Simulation summary

When Fe3Pt (Cu3Au (L1_2) type, ordered, Pm-3m) at ambient pressure is measured, the saturation moment per atom is 2.2 μB (extrapolated to 0 K, magnetization). With DFT-PBE, we obtain for L12 Fe3Pt (Pm-3m) (at 3 GPa) a net moment of 2.1 μB/atom.
In experiments on Co0.25Ni0.75 (alloy, fcc, Fm-3m), the saturation moment per atom is 0.876 μB (298 K). With DFT (LDA), we obtain for rhombohedral Ni3Co (R-3m) a net moment of 0.8 μB/atom.
With DFT-PBE, we obtain for tetragonal Ni2MnCo2Fe5 (P4/mmm) a net moment of 1.9 μB/atom.
With DFT-PBE, we obtain for tetragonal AlCu2Co (P4/mmm) (on the lattice of RuCu2Al) a net moment of 0.3 μB/atom.
With DFT (r2SCAN), we obtain for orthorhombic WVO5 (Amm2) a net moment of 0.1 μB/atom.
Calculations on orthorhombic Cr2CaSrO5 (Pmmm) with DFT-PBE (remark: not the ground state) yield a net moment of 0.5 μB/atom.
With DFT-PBE, we obtain for B2 MnAu (Pm-3m) (+1.5% biaxial strain in the (111) plane) a net moment of 0.0 μB/atom.
With DFT (LDA), we obtain for MnTiPSb (P3m1) (at 2 GPa) a net moment of 0.6 μB/atom.
Calculations on cubic Au3Ni5Pd2B2 (F-43m) with DFT-PBE yield a net moment of 0.2 μB/atom.
With DFT (r2SCAN), we obtain for Li2Ti2CrO7 (P21/m) a net moment of 0.2 μB/atom.
With DFT-PBE, we obtain for orthorhombic ZnNiLu (Pnma) a net moment of 0.0 μB/atom.
Calculations on orthorhombic Co7W (Pmm2) (on the lattice of FeCo7) with DFT (LDA) yield a net moment of 0.9 μB/atom.